{"compound": "WTaGe2Si2", "system": "(100)-oriented film, thickness: approx. 8 Å, indexing: ordered cell, substitution: Sn for outermost Ge", "method": "r2SCAN+SOC", "density of states within about 0.2 eV of the Fermi level [states/eV per atom]": 0.518}
{"compound": "(111) Cu surface", "system": "8.4 Å thick layer", "method": "PW91", "density of states within about 0.2 eV of the Fermi level [states/eV per atom]": 0.342}
{"compound": "hcp Y", "space_group": "P6_3/mmc", "method": "PBE", "density of states within about 0.2 eV of the Fermi level [states/eV per atom]": 1.943, "mean Fermi velocity [10⁵ m/s]": 2.594}
{"compound": "NiSi", "system": "(001) film, about 8 Å thick, with Al for the outermost Si", "method": "PBE", "density of states within about 0.2 eV of the Fermi level [states/eV per atom]": 0.375}
{"compound": "(100) Ni2LaGe2 surface", "space_group": "I4/mmm", "system": "8.3 Å thick layer", "method": "r2SCAN", "density of states within about 0.2 eV of the Fermi level [states/eV per atom]": 0.625}
{"compound": "1T-FeCl2", "space_group": "P-3m1", "system": "sheet, 1 layer", "method": "rev-vdW-DF2", "density of states within about 0.2 eV of the Fermi level [states/eV per atom]": 0.805, "spin polarisation near the Fermi level [%]": -100, "largest spin moment on one atom [μB]": 3.499}
{"compound": "(11-20) TiS surface", "space_group": "P-6m2", "system": "11.3 Å thick layer", "method": "PBE", "density of states within about 0.2 eV of the Fermi level [states/eV per atom]": 0.809}
{"compound": "PbSi2Ge3", "space_group": "Imm2", "system": "(010) surface, 12.2 Å film", "method": "PBE", "density of states within about 0.2 eV of the Fermi level [states/eV per atom]": 0.204}